Computed values

With r2SCAN, we obtain for Fe7Co2 (space group P-3m1) an E<sub>form</sub> of -0.11 eV/atom.
Calculations on Y3InTe2 (space group Immm) with HSE06 yield a calculated band-gap energy of 0.00 eV.
Calculations on Ti5Si3B (space group P63/mcm) with r2SCAN yield a volume of 13.9 A^3/atom.
Calculations on a (101) slab of strontium oxyorthosilicate (space group I4/mcm) with r2SCAN yield an ionization potential of 4.47 eV.
Calculations on ZnInAsSe (space group Pmn21) with r2SCAN yield a calculated band-gap energy of 0.65 eV.
Calculations on the (110) surface of Ag2GeO3 (space group Cmc21) with r2SCAN yield a surface energy σ of 0.36 J m-2.
Calculations on bismuth gallium sulfide (Bi<sub>3</sub>GaS<sub>6</sub>) (space group Cmc2<sub>1</sub>) with HSE06 yield a volume of 24.9 A^3/atom.
Calculations on the (31-1) surface of Nb2NiSi2 (space group C2/m) (no spin) with r2SCAN yield a WF of 4.49 eV.